cadmium beryllium oxide (Cd$_{3}$BeO$_{4}$) in Pmn2$_{1}$, Li$_\text{Be}$ defect | r²SCAN, against HSE06's band edges | position of the defect's donor level below E$_{CBM}$ 1.43 eV | energy of the defect's acceptor level (E$_{VBM}$ = 0) 0.60 eV | min(E$_{T}$ − E$_{V}$, E$_{C}$ − E$_{T}$) for the deepest defect level 0.60 eV
Mg2AsN3 in Cmc21, interstitial Cl | r²SCAN, against HSE06's band edges | position of the defect's donor level below E$_{CBM}$ 1.54 eV | energy of the defect's acceptor level (E$_{VBM}$ = 0) 2.62 eV | min(E$_{T}$ − E$_{V}$, E$_{C}$ − E$_{T}$) for the deepest defect level 1.54 eV
As$_{4}$S$_{3}$ (tetraarsenic trisulfide) in Pnma, Mg$_\text{i}$ defect | r²SCAN+rVV10, against HSE06's band edges (remark: relaxed again to a volume 9% larger than its try's) | position of the defect's donor level below E$_{CBM}$ 1.69 eV | energy of the defect's acceptor level (E$_{VBM}$ = 0) 2.19 eV | min(E$_{T}$ − E$_{V}$, E$_{C}$ − E$_{T}$) for the deepest defect level 1.10 eV
Sc$_{2}$S$_{3}$ (scandium(III) sulfide) in Fddd, scandium-site vanadium | r²SCAN, against HSE06's band edges | position of the defect's donor level below E$_{CBM}$ 1.43 eV | energy of the defect's acceptor level (E$_{VBM}$ = 0) 1.39 eV | min(E$_{T}$ − E$_{V}$, E$_{C}$ − E$_{T}$) for the deepest defect level 0.61 eV | defect PL peak position 1.03 eV | classical capture barrier 0.75 eV